Simulation summary

monoclinic P21/c HfO2 co-doped with Gd (3.12%) and Nb (3.12%) on the cation sublattice, cell and ions relaxed to zero stress, single Hf30GdNbO64 SQS cell by r2SCAN+rVV10 → effective coordination number of O 3.4, mean bond length of O 2.127 Å
cubic Rh in Fm-3m, tin replacing rhodium at the 60-degree (1/2)⟨110⟩ dislocation, 1/2⟨110⟩(111) slip system, dislocation line along ⟨110⟩, one defect every 8.0 Å along the dislocation by r2SCAN on PBEsol geometries (remark: this method missed its lab check in other metals) → binding energy to the dislocation (positive if they attract) 0.61 eV